formula, symmetry, functional, remark, result
Li2TaNbO6, P4mm, r2SCAN, signs depend on the cell's orientation, piezoelectric stress coefficient e15 1.40 C/m2; piezoelectric stress coefficient e31 0.38 C/m2; piezoelectric stress coefficient e33 3.01 C/m2
Sc8Te, P-62m, r2SCAN, -, rms Fermi velocity 0.23 ×10⁶ m/s; logarithmic moment ωln of the Eliashberg function 16 meV; ħω̄_2 18 meV; Eliashberg function moment 2∫ω α²F(ω) dω 130 meV²; phonon energy at which the cumulative electron-phonon coupling λ(ω) reaches half its total 16 meV; maximum phonon energy 32 meV